trigonal Fe2Al (space group P-3m1, trigonal) by r2SCAN+DMFT at 600 K with a fixed double counting, paramagnetic, with an assumed rate for phonons -> resistivity at 600 K by DMFT 109 μΩ cm, Seebeck coefficient at 600 K by DMFT -2.7 μV/K
tetragonal TbFeSi (space group P4/nmm, tetragonal) by r2SCAN+DMFT at 600 K with a fixed double counting, paramagnetic, with an assumed rate for phonons (remark: with mostly assumed scattering) -> resistivity at 600 K by DMFT 91 μΩ cm, paramagnet's Seebeck coefficient at 600 K by DMFT -27 μV/K
full-Heusler Co2FeGe by r2SCAN+DMFT at 600 K with a fixed double counting, paramagnetic, with an assumed rate for phonons -> resistivity at 600 K by DMFT 162 μΩ cm, Seebeck coefficient at 600 K by DMFT -41 μV/K
orthorhombic CuIrO4 (space group Cmmm, orthorhombic) by r2SCAN+DMFT at 600 K, paramagnetic, with an assumed rate for phonons (remark: with mostly assumed scattering) -> resistivity at 600 K by DMFT 213 μΩ cm, Seebeck coefficient at 600 K by DMFT 24.1 μV/K
GdFe2Si2 (space group I4/mmm) by r2SCAN+DMFT at 600 K with a fixed double counting, paramagnetic, with an assumed rate for phonons -> resistivity at 600 K by DMFT 101 μΩ cm
tetragonal Fe5Zn4 (space group I4/mmm, tetragonal) by r2SCAN+DMFT at 600 K with a fixed double counting, paramagnetic, with an assumed rate for phonons -> resistivity at 600 K by DMFT 129 μΩ cm, Seebeck coefficient at 600 K by DMFT -4.9 μV/K
Mn3Co3Ga2 (space group P-4m2), double counting: fixed, bands: r2scan, kelvin: 600 by r2SCAN+DMFT at 600 K with a fixed double counting, paramagnetic, with an assumed rate for phonons -> resistivity at 600 K by DMFT 220.3 μΩ cm, paramagnet's Seebeck coefficient at 600 K by DMFT -17 μV/K
Cr23C6-type Mo2Co21B6 by r2SCAN+DMFT at 600 K with a fixed double counting, paramagnetic, with an assumed rate for phonons -> resistivity at 600 K by DMFT 82 μΩ cm, Seebeck coefficient at 600 K by DMFT -0.2 μV/K
hexagonal MnRuAs (space group P-62m, hexagonal) by r2SCAN+DMFT at 600 K with a fixed double counting, paramagnetic, with an assumed rate for phonons -> resistivity at 600 K by DMFT 242 μΩ cm, paramagnet's Seebeck coefficient at 600 K by DMFT -4 μV/K
monoclinic MgIrO4 (space group P21/c, monoclinic) by r2SCAN+DMFT at 600 K, paramagnetic, with an assumed rate for phonons (remark: with mostly assumed scattering) -> resistivity at 600 K by DMFT 193 μΩ cm
hexagonal Pr3Co13B2 (space group P6/mmm, hexagonal) by r2SCAN+DMFT at 600 K with a fixed double counting, paramagnetic, with an assumed rate for phonons -> resistivity at 600 K by DMFT 88 μΩ cm
W3Co3N (space group Fd-3m) by r2SCAN+DMFT at 600 K with a fixed double counting, paramagnetic, with an assumed rate for phonons (remark: with mostly assumed scattering) -> resistivity at 600 K by DMFT 66 μΩ cm, paramagnet's Seebeck coefficient at 600 K by DMFT -1 μV/K